At the harmonic transition-state theory on r2SCAN+rVV10//rev-vdW-DF2 level, the surface dissociation step CH2N* + * → HCN* + H* on Al/Ni-terminated NiAl(110) (remark: the same calculation in rev-vdW-DF2 missed its lab check on barriers) shows a 200 °C forward rate constant, log10(k/s⁻¹) of 1.6, a 300 °C forward rate constant, log10(k/s⁻¹) of 3.7, a 400 °C forward rate constant, log10(k/s⁻¹) of 5.1 and a lg(k_rev/s⁻¹) at 300 °C, site-normalised, unit coverages of 4.5.
According to harmonic transition-state theory on r2SCAN+rVV10//rev-vdW-DF2, CNH(ads) → CN(ads) + H(ads) on the Ru(10-15) surface (remark: the same calculation in rev-vdW-DF2 missed its lab check on barriers) has a 200 °C forward rate constant, log10(k/s⁻¹) of 2.6, a 300 °C forward rate constant, log10(k/s⁻¹) of 4.5, a 400 °C forward rate constant, log10(k/s⁻¹) of 5.8 and a lg(k_rev/s⁻¹) at 300 °C, site-normalised, unit coverages of 0.7.
According to harmonic transition-state theory on RPBE//rev-vdW-DF2, the reaction CuI* → Cu* + I* on Al-terminated θ-CuAl2(001) precovered with 10.9 Al per nm² (1.46 nm² cell) (remark: an adsorbed state may be short-lived; it may split as it lands; the saddle has no imaginary mode on a rigid slab) has a 200 °C forward rate constant, log10(k/s⁻¹) of 9.3, a 300 °C forward rate constant, log10(k/s⁻¹) of 9.8 and a 400 °C forward rate constant, log10(k/s⁻¹) of 10.2.
At the harmonic transition-state theory on optB88-vdW//rev-vdW-DF2 level, the reaction Al(C2H5)2(acac)* → Al(C2H5)(acac)* + C2H5* on Al/Sc-terminated Al3Sc(111) (acac: acetylacetonate) (remark: the same calculation in rev-vdW-DF2 missed its lab check on barriers) shows a 200 °C forward rate constant, log10(k/s⁻¹) of 1.7, a 300 °C forward rate constant, log10(k/s⁻¹) of 3.7, a 400 °C forward rate constant, log10(k/s⁻¹) of 5.1, a lg(k_rev/s⁻¹) at 300 °C, site-normalised, unit coverages of 2.1 and a common logarithm of the reaction probability per molecule striking the surface from the gas at 300 °C of -2.8.
According to harmonic transition-state theory on r2SCAN+rVV10//rev-vdW-DF2, the reaction Ir(acac)(CO)* → Ir(acac)* + CO* on Al/Ir-terminated IrAl(110) (acac: acetylacetonate) (remark: the same calculation in rev-vdW-DF2 missed its lab check on barriers; the barrier may be far too high, as the path may not begin at the reactant's lowest pose) has a 200 °C forward rate constant, log10(k/s⁻¹) of 5.0, a 300 °C forward rate constant, log10(k/s⁻¹) of 6.7, a 400 °C forward rate constant, log10(k/s⁻¹) of 7.9 and a lg(k_rev/s⁻¹) at 300 °C, site-normalised, unit coverages of 6.8.
According to harmonic transition-state theory on optB88-vdW//rev-vdW-DF2, the reaction PhEt* → cyclo[C(CHCH3)CHCHCHCHCH]* + H* on Mo(111) (PhEt: ethylbenzene) (remark: the same calculation in rev-vdW-DF2 missed its lab check on barriers) has a 200 °C forward rate constant, log10(k/s⁻¹) of 10.9, a 300 °C forward rate constant, log10(k/s⁻¹) of 11.3, a 400 °C forward rate constant, log10(k/s⁻¹) of 11.5, a lg(k_rev/s⁻¹) at 300 °C, site-normalised, unit coverages of 6.2 and a common logarithm of the reaction probability per molecule striking the surface from the gas at 300 °C of 0.0.
According to harmonic transition-state theory on optB88-vdW//rev-vdW-DF2, TiBr3* → TiBr2* + Br* on the Si/Ti-terminated C54-TiSi2(131) surface (lattice parameters a < b < c) (remark: the same calculation in rev-vdW-DF2 missed its lab check on barriers) has a 200 °C forward rate constant, log10(k/s⁻¹) of 6.7, a 300 °C forward rate constant, log10(k/s⁻¹) of 7.7, a 400 °C forward rate constant, log10(k/s⁻¹) of 8.4 and a lg(k_rev/s⁻¹) at 300 °C, site-normalised, unit coverages of 5.8.
According to harmonic transition-state theory on optB88-vdW//rev-vdW-DF2, the conversion of surface-bound Al(CH3)2 and RhCl(CO)2 into surface-bound Al(CH3)2Cl and Rh(CO)2 on Rh(211) (remark: the same calculation in rev-vdW-DF2 missed its lab check on barriers; the barrier may be far too high, as the path may not begin at the reactant's lowest pose; only an estimate, as no saddle converged; further bonds break past the saddle) has a log10 k_fwd (s⁻¹ per site, unit coverages) at 200 °C of -0.3, a log10 k_fwd (s⁻¹ per site, unit coverages) at 300 °C of 2.1, a log10 k_fwd (s⁻¹ per site, unit coverages) at 400 °C of 3.8 and a lg(k_rev/s⁻¹) at 300 °C, site-normalised, unit coverages of 0.6.
According to harmonic transition-state theory on RPBE//rev-vdW-DF2, the reaction Ta(N(CH3)2)5* → Ta(CH3NCH2)(N(CH3)2)4* + H* on Al-terminated Al3Ta(110) (remark: the barrier may be too low, as DFT didn't follow the whole path; the reactant is unbound in this method, so this means little) has a 200 °C forward rate constant, log10(k/s⁻¹) of 1.6, a 300 °C forward rate constant, log10(k/s⁻¹) of 3.6 and a 400 °C forward rate constant, log10(k/s⁻¹) of 5.0.
According to harmonic transition-state theory on rev-vdW-DF2, the reaction cyclo[C(CH2CH3)(SiH2)CHCHCHCH]* → cyclo[C(CH2CH3)(SiH)CHCHCHCH]* + H* on Ni/Si-terminated NiSi(010) (axes b < a < c) (remark: this method missed its lab check on barriers) has a 200 °C forward rate constant, log10(k/s⁻¹) of 10.3, a 300 °C forward rate constant, log10(k/s⁻¹) of 10.9, a 400 °C forward rate constant, log10(k/s⁻¹) of 11.2 and a lg(k_rev/s⁻¹) at 300 °C, site-normalised, unit coverages of 8.9.
According to harmonic transition-state theory on RPBE//rev-vdW-DF2, the reaction Ir(Cp)* → Ir* + (Cp)* on Ir(211) (remark: no saddle, and the path may rise further) has a 200 °C forward rate constant, log10(k/s⁻¹) of 6.3, a 300 °C forward rate constant, log10(k/s⁻¹) of 7.5, a 400 °C forward rate constant, log10(k/s⁻¹) of 8.3 and a lg(k_rev/s⁻¹) at 300 °C, site-normalised, unit coverages of 8.4.
According to harmonic transition-state theory on r2SCAN+rVV10//rev-vdW-DF2, the reaction Co(CH3C(O)CHC(CH2)O)(acac)* → Co(acac)* + CH3C(O)CHC(CH2)O* on Si-terminated CoSi2(111) (acac: acetylacetonate) (remark: the same calculation in rev-vdW-DF2 missed its lab check on barriers; the barrier may be too low, as DFT didn't follow the whole path; the barrier may be far too high, as the path may not begin at the reactant's lowest pose) has a 200 °C forward rate constant, log10(k/s⁻¹) of 11.6, a 300 °C forward rate constant, log10(k/s⁻¹) of 11.9, a 400 °C forward rate constant, log10(k/s⁻¹) of 12.1 and a lg(k_rev/s⁻¹) at 300 °C, site-normalised, unit coverages of 5.9.